Ir(CH₂CHCCH₂)* → Ir* + CH₂CHCCH₂* on the Ir(211) surface | optB88-vdW//rev-vdW-DF2 (remark: the same calculation in rev-vdW-DF2 missed its lab check; the saddle is mainly another motion than the bond's breaking) | E_TS − E_IS, with the adsorbed reactant as initial state 0.91 eV
interstitial H in amorphous Ga-Zn oxide (Ga:Zn = 1:1), 162-atom sample no. 3 | r²SCAN (remark: a learned potential made the glass; not checked against measurements; the RPA puts such levels lower in energy) | (+1/-1) CTL below the CBM (minimum-energy site for each charge, hydridic H only at -1) -0.30 eV | energy of the conduction band minimum relative to the (+1/-1) transition level, between each charge state's most favourable site -0.30 eV